Compound  Space group  System  Method  Remark  Result
3C-SiC  #216  silicon-site manganese (Mn_Si), 1 × 10^20 defects per cm^3, each with charge +1 and 2 unpaired electrons, no phonon scattering by free carriers  PBEsol (partly with r2SCAN force constants) + T-matrix and Boltzmann transport  the same calculation in r2SCAN missed its lab check on dopants that give free carriers; leaves out scattering by the defect's spin or reorientation; from a small supercell, whose images affect the defect strongly  average mass-only phonon-defect scattering rate at 2 THz 0.076 ns⁻¹; average mass-only phonon-defect scattering rate at 3 THz 0.46 ns⁻¹; average mass-only phonon-defect scattering rate at 4 THz 2.0 ns⁻¹; average mass-only phonon-defect scattering rate at 6 THz 27 ns⁻¹; average mass-only phonon-defect scattering rate at 8 THz 81 ns⁻¹; average mass-only phonon-defect scattering rate at 12 THz 37 ns⁻¹
diamond cubic Si  Fd-3m  B on Si's site, charge -1, no free-carrier scattering, 1e20 defects/cm³  PBEsol (partly with r2SCAN force constants) + T-matrix and Boltzmann transport  the same calculation in r2SCAN missed its lab check on dopants that give free carriers  average mass-only phonon-defect scattering rate at 1 THz 0.012 ns⁻¹; average mass-only phonon-defect scattering rate at 1.5 THz 0.062 ns⁻¹; average mass-only phonon-defect scattering rate at 2 THz 0.21 ns⁻¹; average mass-only phonon-defect scattering rate at 3 THz 2.0 ns⁻¹; average mass-only phonon-defect scattering rate at 4 THz 10 ns⁻¹; average mass-only phonon-defect scattering rate at 6 THz 34 ns⁻¹
periclase (MgO)  -  magnesium-site copper (Cu_Mg), [defect] = 1×10²⁰ cm⁻³, q = -1, ignoring scattering from mobile carriers  PBEsol (partly with r2SCAN force constants) + T-matrix and Boltzmann transport  the same calculation in r2SCAN missed its lab check on dopants that give free carriers  average mass-only phonon-defect scattering rate at 2 THz 0.32 ns⁻¹; average mass-only phonon-defect scattering rate at 3 THz 2.3 ns⁻¹; average mass-only phonon-defect scattering rate at 4 THz 14 ns⁻¹; average mass-only phonon-defect scattering rate at 6 THz 160 ns⁻¹; average mass-only phonon-defect scattering rate at 8 THz 33 ns⁻¹; average mass-only phonon-defect scattering rate at 12 THz 18 ns⁻¹
GaInZnO4  #160  gallium-site scandium (Sc_Ga), modeled as ordered, uncharged defects at 1E20/cm³  r2SCAN + T-matrix and Boltzmann transport  this method missed its lab check; the real, disordered material conducts heat much less well  average mass-only phonon-defect scattering rate at 0.5 THz 0.00071 ns⁻¹; average mass-only phonon-defect scattering rate at 1 THz 0.011 ns⁻¹; average mass-only phonon-defect scattering rate at 1.5 THz 0.056 ns⁻¹; average mass-only phonon-defect scattering rate at 2 THz 0.17 ns⁻¹; average mass-only phonon-defect scattering rate at 3 THz 0.31 ns⁻¹; average mass-only phonon-defect scattering rate at 4 THz 1.4 ns⁻¹
α-Al2O3  R-3c  In on Al's site, charge -2, In relaxed off the site, no free-carrier scattering, 1e20 defects/cm³  r2SCAN + T-matrix and Boltzmann transport  this method missed its lab check on dopants that give free carriers  average mass-only phonon-defect scattering rate at 2 THz 1.0 ns⁻¹; average mass-only phonon-defect scattering rate at 3 THz 8.7 ns⁻¹; average mass-only phonon-defect scattering rate at 4 THz 75 ns⁻¹; average mass-only phonon-defect scattering rate at 6 THz 160 ns⁻¹; average mass-only phonon-defect scattering rate at 8 THz 79 ns⁻¹; average mass-only phonon-defect scattering rate at 12 THz 42 ns⁻¹
wurtzite ZnO  #186  zinc-site phosphorus (P_Zn), [defect] = 1×10²⁰ cm⁻³, q = +3, ignoring scattering from mobile carriers  PBEsol (partly with r2SCAN force constants) + T-matrix and Boltzmann transport  the same calculation in r2SCAN missed its lab check on dopants that give free carriers  average mass-only phonon-defect scattering rate at 1.5 THz 0.24 ns⁻¹; average mass-only phonon-defect scattering rate at 2 THz 0.79 ns⁻¹; average mass-only phonon-defect scattering rate at 3 THz 8.1 ns⁻¹; average mass-only phonon-defect scattering rate at 4 THz 22 ns⁻¹
m-HfO2  -  hafnium-site silicon (Si_Hf), [defect] = 1×10²⁰ cm⁻³, q = -2, ignoring scattering from mobile carriers  HSE06 (partly with r2SCAN force constants) + T-matrix and Boltzmann transport  the same calculation in r2SCAN missed its lab check on dopants that give free carriers; the host's anharmonic force constants fit less well than usual  average mass-only phonon-defect scattering rate at 1.5 THz 0.70 ns⁻¹; average mass-only phonon-defect scattering rate at 2 THz 2.1 ns⁻¹; average mass-only phonon-defect scattering rate at 3 THz 12 ns⁻¹; average mass-only phonon-defect scattering rate at 4 THz 37 ns⁻¹; average mass-only phonon-defect scattering rate at 6 THz 51 ns⁻¹; average mass-only phonon-defect scattering rate at 8 THz 20 ns⁻¹
monoclinic Ga2O3  -  gallium-site copper (Cu_Ga), uncharged, at the octahedral gallium position, 2 unpaired e⁻, 1×10²⁰ defects per cm³  r2SCAN + T-matrix and Boltzmann transport  this method missed its lab check; leaves out scattering by the defect's spin or reorientation  average mass-only phonon-defect scattering rate at 1.5 THz 0.0034 ns⁻¹; average mass-only phonon-defect scattering rate at 2 THz 0.013 ns⁻¹; average mass-only phonon-defect scattering rate at 3 THz 0.065 ns⁻¹; average mass-only phonon-defect scattering rate at 4 THz 0.55 ns⁻¹; average mass-only phonon-defect scattering rate at 6 THz 0.83 ns⁻¹
zinc-blende Ge0.5Si0.5  #216  silicon-site phosphorus (P_Si), ordered model, q = +1, n_def = 1×10²⁰ cm⁻³, without phonon-carrier scattering  PBEsol (partly with r2SCAN force constants) + T-matrix and Boltzmann transport  the same calculation in r2SCAN missed its lab check on dopants that give free carriers; the real, disordered material conducts heat much less well  average mass-only phonon-defect scattering rate at 0.5 THz 1.9e-05 ns⁻¹; average mass-only phonon-defect scattering rate at 1 THz 0.00033 ns⁻¹; average mass-only phonon-defect scattering rate at 1.5 THz 0.0020 ns⁻¹; average mass-only phonon-defect scattering rate at 2 THz 0.011 ns⁻¹; average mass-only phonon-defect scattering rate at 3 THz 0.11 ns⁻¹; average mass-only phonon-defect scattering rate at 4 THz 0.082 ns⁻¹
beta-Si3N4  -  silicon-site magnesium (Mg_Si), [defect] = 1×10²⁰ cm⁻³, q = -2, ignoring scattering from mobile carriers  r2SCAN + T-matrix and Boltzmann transport  this method missed its lab check on dopants that give free carriers; this method makes the pure crystal's conductivity far too high  average mass-only phonon-defect scattering rate at 2 THz 0.0023 ns⁻¹; average mass-only phonon-defect scattering rate at 3 THz 0.016 ns⁻¹; average mass-only phonon-defect scattering rate at 4 THz 0.039 ns⁻¹; average mass-only phonon-defect scattering rate at 6 THz 0.25 ns⁻¹; average mass-only phonon-defect scattering rate at 8 THz 0.95 ns⁻¹; average mass-only phonon-defect scattering rate at 12 THz 1.4 ns⁻¹
wurtzite BeO  P63mc  P on Be's site, charge +3, no free-carrier scattering, 1e20 defects/cm³  PBEsol (partly with r2SCAN force constants) + T-matrix and Boltzmann transport  the same calculation in r2SCAN missed its lab check on dopants that give free carriers; from a small supercell, whose images affect the defect strongly; the force constants are rough  average mass-only phonon-defect scattering rate at 3 THz 0.38 ns⁻¹; average mass-only phonon-defect scattering rate at 4 THz 1.4 ns⁻¹; average mass-only phonon-defect scattering rate at 6 THz 14 ns⁻¹; average mass-only phonon-defect scattering rate at 8 THz 94 ns⁻¹; average mass-only phonon-defect scattering rate at 12 THz 52 ns⁻¹; average mass-only phonon-defect scattering rate at 16 THz 79 ns⁻¹
cubic InP  #216  phosphorus-site boron (B_P), [defect] = 1×10²⁰ cm⁻³, q = -2, ignoring scattering from mobile carriers  PBEsol (partly with r2SCAN force constants) + T-matrix and Boltzmann transport  the same calculation in r2SCAN missed its lab check on dopants that give free carriers  average mass-only phonon-defect scattering rate at 0.5 THz 0.0018 ns⁻¹; average mass-only phonon-defect scattering rate at 1 THz 0.037 ns⁻¹; average mass-only phonon-defect scattering rate at 1.5 THz 0.36 ns⁻¹; average mass-only phonon-defect scattering rate at 2 THz 1.5 ns⁻¹; average mass-only phonon-defect scattering rate at 3 THz 0.22 ns⁻¹
α-GaN  -  gallium-site manganese (Mn_Ga), 1 × 10^20 defects per cm^3, each with charge -1 and 5 unpaired electrons, no phonon scattering by free carriers  PBEsol (partly with r2SCAN force constants) + T-matrix and Boltzmann transport  the same calculation in r2SCAN missed its lab check on dopants that give free carriers; leaves out scattering by the defect's spin or reorientation  average mass-only phonon-defect scattering rate at 1 THz 0.0022 ns⁻¹; average mass-only phonon-defect scattering rate at 1.5 THz 0.011 ns⁻¹; average mass-only phonon-defect scattering rate at 2 THz 0.037 ns⁻¹; average mass-only phonon-defect scattering rate at 3 THz 0.22 ns⁻¹; average mass-only phonon-defect scattering rate at 4 THz 1.2 ns⁻¹; average mass-only phonon-defect scattering rate at 6 THz 7.1 ns⁻¹
diamond-cubic Ge  #227  substitutional yttrium (Y_Ge), 1×10²⁰ cm⁻³ defects in the +1 charge state, Y displaced from the lattice site on relaxation, without phonon–carrier scattering  HSE06 (partly with r2SCAN force constants) + T-matrix and Boltzmann transport  the same calculation in r2SCAN missed its lab check on dopants that give free carriers; from a small supercell, whose images affect the defect strongly; rough, as an atom is too loosely held to be harmonic  average mass-only phonon-defect scattering rate at 0.5 THz 0.00053 ns⁻¹; average mass-only phonon-defect scattering rate at 1 THz 0.0099 ns⁻¹; average mass-only phonon-defect scattering rate at 1.5 THz 0.074 ns⁻¹; average mass-only phonon-defect scattering rate at 2 THz 0.68 ns⁻¹; average mass-only phonon-defect scattering rate at 3 THz 1.5 ns⁻¹; average mass-only phonon-defect scattering rate at 4 THz 0.70 ns⁻¹
cubic diamond (C)  -  substitutional lithium (Li_C), charge state +1, 2 unpaired electrons, off-center Li, free-carrier scattering neglected, defect concentration 1 × 10²⁰ cm⁻³  r2SCAN + T-matrix and Boltzmann transport  this method missed its lab check on dopants that give free carriers; leaves out scattering by the defect's spin or reorientation; rough, as an atom is too loosely held to be harmonic  average mass-only phonon-defect scattering rate at 4 THz 0.0074 ns⁻¹; average mass-only phonon-defect scattering rate at 6 THz 0.038 ns⁻¹; average mass-only phonon-defect scattering rate at 8 THz 0.12 ns⁻¹; average mass-only phonon-defect scattering rate at 12 THz 0.66 ns⁻¹; average mass-only phonon-defect scattering rate at 16 THz 2.7 ns⁻¹; average mass-only phonon-defect scattering rate at 24 THz 14 ns⁻¹
wurtzite AlN  -  aluminum-site tin (Sn_Al), [defect] = 1×10²⁰ cm⁻³, q = +1, ignoring scattering from mobile carriers  HSE06 (partly with r2SCAN force constants) + T-matrix and Boltzmann transport  the same calculation in r2SCAN missed its lab check on dopants that give free carriers  average mass-only phonon-defect scattering rate at 2 THz 1.9 ns⁻¹; average mass-only phonon-defect scattering rate at 3 THz 17 ns⁻¹; average mass-only phonon-defect scattering rate at 4 THz 160 ns⁻¹; average mass-only phonon-defect scattering rate at 6 THz 140 ns⁻¹; average mass-only phonon-defect scattering rate at 8 THz 59 ns⁻¹; average mass-only phonon-defect scattering rate at 12 THz 69 ns⁻¹
cubic BAs  F-43m  O on As's site, charge -1, 2 unpaired electrons, O relaxed off the site, no free-carrier scattering, 1e20 defects/cm³  PBEsol (partly with r2SCAN force constants) + T-matrix and Boltzmann transport  the same calculation in r2SCAN missed its lab check on dopants that give free carriers; leaves out scattering by the defect's spin or reorientation; from a small supercell, whose images affect the defect strongly  average mass-only phonon-defect scattering rate at 1.5 THz 0.14 ns⁻¹; average mass-only phonon-defect scattering rate at 2 THz 0.44 ns⁻¹; average mass-only phonon-defect scattering rate at 3 THz 2.2 ns⁻¹; average mass-only phonon-defect scattering rate at 4 THz 8.3 ns⁻¹; average mass-only phonon-defect scattering rate at 6 THz 47 ns⁻¹; average mass-only phonon-defect scattering rate at 8 THz 52 ns⁻¹